[r2SCAN] Y12Co6Pb (space group Im-3): net magnetic moment = 0.03 μB per atom
[r2SCAN+U] tetragonal MnTeO4 (space group #109) (remark: the magnetic order is undecided): net magnetic moment = 0.77 μB per atom
[r2SCAN+rVV10] monoclinic sodium calcium lanthanum antimonide (NaCaLa2Sb3) (space group #9): net magnetic moment = 0.00 μB per atom
[r2SCAN+rVV10] tetragonal iridium vanadium oxide (IrVO4) (space group #109): net magnetic moment = 0.00 μB per atom
[PBE] tetragonal intermetallic Ti2RePd (space group #123): net magnetic moment = 0.00 μB per atom
[r2SCAN+rVV10] tetragonal Fe2SbSe4Br (space group #87): net magnetic moment = 0.00 μB per atom
[PBE] monoclinic KB3O4F2 (space group #4): net magnetic moment = 0.00 μB per atom
[r2SCAN] tetragonal Li9(CN2)4(N3) (space group #82): net magnetic moment = 0.00 μB per atom
[PBE] hexagonal cesium silver oxide (Cs3AgO) (space group #194): net magnetic moment = 0.00 μB per atom
[r2SCAN+rVV10] Cu3NbS4 (space group I222): net magnetic moment = 0.00 μB per atom
[PBE] orthorhombic Gd2FeC2Br (space group #38): net magnetic moment = 0.00 μB per atom
[r2SCAN] monoclinic sodium strontium nickel fluoride (Na2SrNiF6) (space group #14) (remark: the magnetic order is undecided): net magnetic moment = 0.20 μB per atom
[r2SCAN] hexagonal barium copper silicide (BaCuSi) (space group #194): net magnetic moment = 0.00 μB per atom
[vdW-DF-cx] monoclinic SbAsTeS (space group #11): net magnetic moment = 0.00 μB per atom
[r2SCAN] Zr3TiCdAl2 (space group Pmmm): net magnetic moment = 0.00 μB per atom
[rev-vdW-DF2] triclinic MoSCl (space group #2): net magnetic moment = 0.00 μB per atom